{"compound": "ordered RuCoCuAl0.5Ga0.5", "space_group": "P4mm", "system": "1/1 SL", "method": "HSE06", "density of states within about 0.4 eV of the Fermi level [states/eV per atom]": 0.367, "spin polarisation near the Fermi level [%]": -38.74, "largest spin moment on one atom [μB]": 1.877}